Within rev-vdW-DF2, an ordered monolayer of the silanetriol C6H3F5O3Si (O-H* + R-Si(OH)3 → O-Si(OH)2R* + H2O, R = pentafluorophenyl) on α-cristobalite SiO2(101) (4.9 single silanols/nm²) (2.45 molecules per nm², 1 per cell) (remark: this kind of calculation missed its lab check; such tilts were far too large; the silanes aren't cross-linked) is found to have an angle between the chain axis and the surface normal of 62 °.
An ordered monolayer of the thiol C11H24S (R-SH → RS* + ½ H2, R = undecyl) on unmodified platinum (111) (5 molecules per nm², 1 per cell) was studied in rev-vdW-DF2 (remark: this kind of calculation missed its lab check; such tilts were far too large), where its angle between the chain axis and the surface normal equals 33 °.